DFT results

TiTaW₂Mo₄ (P4/mmm, No. 123) was studied in r2SCAN, where its computed band gap equals 0.00 eV.
Ag2AlSn (P4/mmm) was studied in HSE06, where its computed band gap equals 0.00 eV.
NbHfTaC3 (Imm2) was studied in LDA, where its computed band gap equals 0.00 eV.
Within DD-r²SCANH, ZnS (R3m) (+4.5% biaxial strain in the (0001) plane) is found to have a computed band gap of 3.38 eV. Measurements on unstrained ZnS (phase not stated) find a band gap of 3.7 eV (298 K).
Within PBEsol, Mg₂ZnTe₃ (Cmc2₁, No. 36) is found to have a computed band gap of 2.03 eV.
theta-Al2O3 (C2/m) (+2% biaxial strain in the (001) plane) was studied in CAM-B3LYP, where its computed band gap equals 9.73 eV. Measurements on unstrained Al2O3 (θ, C2/m) find a band gap of 7.4 eV.
Within r²SCAN+SOC, HfNbGe₂ (Imm2, No. 44) is found to have a computed band gap of 0.00 eV.
tetragonal BaO₂ (ε_[001] = +1.5%, uniaxial) was studied in LDA, where its computed band gap equals 2.04 eV.